Simulation summary

Task: estimate the MACE-MPA-0 (machine-learned potential) result for a (110)-oriented surface of PdPt5 (P4/mmm, #123) (thickness t = 3.9 Å).
Answer: specific surface energy 1.85 J/m²

Task: estimate the optPBE-vdW result for a (0001)-oriented surface of Zn3Ag3Mg (P63/m, #176) (thickness t = 9.0 Å) (remark: doubtful: it includes the strain energy of another functional's geometry).
Answer: specific surface energy 0.79 J/m²

Q: What does OFR2 give for a (100)-oriented surface of Al7Ga5 (C2/m, #12) (thickness t = 6.6 Å) (remark: doubtful: it includes the strain energy of another functional's geometry)?
A: The specific surface energy is 0.68 J/m².

Q: What does PET-OMat-S (machine-learned potential) give for the (100) surface of RhNi (I41/amd) (3.6 Å film)?
A: The specific surface energy is 2.27 J/m².

Task: estimate the vdW-DF2 result for the (001) surface of LaTaO4 (I41/a) (5.7 Å film).
Answer: specific surface energy 0.85 J/m²

Task: estimate the LDA result for a (110)-oriented surface of Ag3Zr2 (I4/mmm, #139) (thickness t = 9.5 Å) (remark: doubtful: it includes the strain energy of another functional's geometry).
Answer: specific surface energy 1.65 J/m²

Task: estimate the WC result for a (001)-oriented surface of C54 TiGe2 (thickness t = 6.5 Å) (remark: doubtful: it includes the strain energy of another functional's geometry).
Answer: specific surface energy 1.74 J/m²

Q: What does r2SCAN give for a (101)-oriented surface of Bi2CuY (P4/nmm, #129) (thickness t = 8.1 Å)?
A: The specific surface energy is 0.56 J/m².

Q: What does rev-vdW-DF2 give for a (110)-oriented surface of CuPd2Ta (P4/mmm, #123) (thickness t = 4.0 Å) (remark: doubtful: it includes the strain energy of another functional's geometry)?
A: The specific surface energy is 2.16 J/m².

Q: What does PBEsol give for a (100)-oriented surface of CuAuYSi2 (I-4m2, #119) (thickness t = 8.1 Å)?
A: The specific surface energy is 1.60 J/m².

Q: What does r2SCAN+rVV10 give for a (001)-oriented surface of ordered PtGe0.5Sn0.5 (Pmmn, #59) (thickness t = 13.7 Å) (remark: doubtful: it includes the strain energy of another functional's geometry)?
A: The specific surface energy is 1.12 J/m².

Task: estimate the HSE12s+SOC result for a (110)-oriented surface of Ta2Sr2O7 (C2/m, #12) (thickness t = 11.2 Å) (remark: doubtful: it includes the strain energy of another functional's geometry).
Answer: specific surface energy 0.59 J/m²

Task: estimate the r2SCAN result for a (11-20)-oriented surface of ordered Hf0.5Ti1.5CN (R3m, #160) (thickness t = 7.7 Å).
Answer: specific surface energy 3.27 J/m²

Q: What does r2SCAN give for a (010)-oriented surface of ZrO2 (C2/m, #12) (thickness t = 10.4 Å)?
A: The specific surface energy is 1.58 J/m².
As measured, ZrO2 (monoclinic, P21/c) has a mean surface energy of 3.4 J/m² (surface enthalpy, anhydrous surface, averaged over facets, calorimetry on nanoparticles).

Q: What does PET-OMat-S (machine-learned potential) give for a (100)-oriented surface of In3Pd2Ca2 (C2/m, #12) (thickness t = 9.5 Å)?
A: The specific surface energy is 0.71 J/m².

Q: What does PET-MAD-S 1.6 (machine-learned potential) give for the (0001) surface of CsMo3S3 (P63/m) (11.0 Å film)?
A: The specific surface energy is 0.93 J/m².